scalar-relativistic LDA run on N + Y system (two neutral atoms in free space), lowest electronic state found, relative to the separated-atom limit (remark: not checked against measurements) finished: interatomic potential energy U(r) at r = 0.15 Å = 9077.0 eV, interatomic potential energy U(r) at r = 0.2 Å = 5294.6 eV, interatomic potential energy U(r) at r = 0.25 Å = 3417.7 eV, interatomic potential energy U(r) at r = 0.3 Å = 2267.7 eV, interatomic potential energy U(r) at r = 0.35 Å = 1548.0 eV, interatomic potential energy U(r) at r = 0.4 Å = 1088.6 eV
scalar-relativistic LDA run on an isolated pair of neutral Al and Te atoms, lowest electronic state found, relative to the separate atoms (remark: not checked against measurements) finished: interatomic potential energy U(r) at r = 1.8 Å = 0.703 eV, interatomic potential energy U(r) at r = 2 Å = -2.561 eV, interatomic potential energy U(r) at r = 2.2 Å = -3.783 eV
scalar-relativistic CCSD(T) run on S + Ga system (two neutral atoms in free space), lowest electronic state found, relative to the separated-atom limit (remark: not checked against measurements) finished: interatomic potential energy U(r) at r = 0.2 Å = 9372.2 eV, interatomic potential energy U(r) at r = 0.25 Å = 5840.3 eV, interatomic potential energy U(r) at r = 0.3 Å = 3776.0 eV, interatomic potential energy U(r) at r = 0.35 Å = 2540.5 eV, interatomic potential energy U(r) at r = 0.4 Å = 1782.7 eV, interatomic potential energy U(r) at r = 0.45 Å = 1299.9 eV
scalar-relativistic PBE0 run on an isolated pair of neutral Sr and Ru atoms, lowest electronic state found, relative to the separate atoms (remark: not checked against measurements) finished: interatomic potential energy U(r) at r = 0.8 Å = 503.6 eV, interatomic potential energy U(r) at r = 0.9 Å = 307.0 eV, interatomic potential energy U(r) at r = 1 Å = 186.5 eV, interatomic potential energy U(r) at r = 1.1 Å = 114.1 eV, interatomic potential energy U(r) at r = 1.2 Å = 70.14 eV, interatomic potential energy U(r) at r = 1.3 Å = 42.88 eV
scalar-relativistic Hartree-Fock run on N + Nb system (two neutral atoms in free space), lowest electronic state found, relative to the separated-atom limit (remark: not checked against measurements) finished: interatomic potential energy U(r) at r = 1 Å = 36.07 eV, interatomic potential energy U(r) at r = 1.1 Å = 19.15 eV, interatomic potential energy U(r) at r = 1.2 Å = 9.406 eV, interatomic potential energy U(r) at r = 1.3 Å = 3.833 eV, interatomic potential energy U(r) at r = 1.4 Å = 0.792 eV, interatomic potential energy U(r) at r = 1.5 Å = -0.654 eV
scalar-relativistic LDA run on S + As system (two neutral atoms in free space), lowest electronic state found, relative to the separated-atom limit (remark: not checked against measurements) finished: interatomic potential energy U(r) at r = 0.2 Å = 9904.5 eV, interatomic potential energy U(r) at r = 0.25 Å = 6124.7 eV, interatomic potential energy U(r) at r = 0.3 Å = 3955.8 eV, interatomic potential energy U(r) at r = 0.35 Å = 2681.3 eV, interatomic potential energy U(r) at r = 0.4 Å = 1900.4 eV, interatomic potential energy U(r) at r = 0.45 Å = 1397.7 eV
scalar-relativistic ωB97M-V run on O + K system (two neutral atoms in free space), lowest electronic state found, relative to the separated-atom limit (remark: not checked against measurements) finished: interatomic potential energy U(r) at r = 1.4 Å = 3.014 eV, interatomic potential energy U(r) at r = 1.5 Å = 1.110 eV, interatomic potential energy U(r) at r = 1.6 Å = -0.336 eV, interatomic potential energy U(r) at r = 1.8 Å = -2.114 eV
scalar-relativistic Hartree-Fock run on N + Mg system (two neutral atoms in free space), lowest electronic state found, relative to the separated-atom limit (remark: not checked against measurements) finished: interatomic potential energy U(r) at r = 1.3 Å = 8.326 eV, interatomic potential energy U(r) at r = 1.4 Å = 5.109 eV, interatomic potential energy U(r) at r = 1.5 Å = 3.090 eV, interatomic potential energy U(r) at r = 1.6 Å = 1.879 eV, interatomic potential energy U(r) at r = 1.8 Å = 0.596 eV, interatomic potential energy U(r) at r = 2 Å = 0.209 eV